Computed values

| compound | case | functional | remark | harmonic wavenumber [cm-1] |
|---|---|---|---|---|
| Q³ α-cristobalite SiO₂(101) surface (4.9 SiOH nm⁻²) | band of the bend of OH bonded to Si (mixed with the Si-O stretch of OH bonded to Si; motion of the slab's own bonds; the 2nd highest in wavenumber of 3 such; one mode per cell) at the reacting site after the step Ta-O-H* + HfCl4 → Ta-O-HfCl3* + HCl (earlier: TaCl5 binds at O-H and loses Cl as HCl, then H2O replaces the grafted group's Cl with OH, releasing HCl (four times)), 1.6 nm² cell | r2SCAN+rVV10 | such values missed their lab check in r2SCAN+rVV10; the product may have lower forms | 953 |